Computed values

formula & system & method & remark & result \\
\hline
wurtzite-structure AlN containing 25 at.% strontium and 25 at.% titanium relative to total cations & stress-free, one quasi-random Al24Sr12Ti12N48 cell & DFT (LDA) & not checked against measurements & a lattice parameter 3.345 Å; unit-cell edge c 5.168 Å \\
ZrO$_2$ in space group Pca2₁ (No. 29) & (001) film at +1% biaxial strain & DFT (LDA) & not checked against measurements & a lattice parameter 5.266 Å; lattice constant b 5.066 Å; unit-cell edge c 4.996 Å \\